DFT results

GaAg2Ca (1 0 0) [Pnma, #62], 3.9 Å film; MACE-MPA-0 (machine-learned potential); surface energy 0.73 J m⁻²
Ir2Si (0 0 1) [Pnma, #62], 11.5 Å film; r2SCAN+SOC; surface energy 2.13 J m⁻²